| Compound | Symmetry | Method | Result |
|---|---|---|---|
| Sc<sub>4</sub>In<sub>2</sub>C | I4/mmm | DFT (PBEsol) | density of states within about 0.2 eV of the Fermi level 0.674 states/eV per atom |
| NaBaBi | F-43m | PBEsol+D3(BJ) | formation energy -0.68 eV per atom |